compound & space group & case & theory & remark & enthalpy relative to the bcc structure [meV/atom] \\
\hline
cubic Al & No. 225 & at 5 GPa & AM05 & doubtful: it includes the strain energy of another functional's geometry & -110.3 \\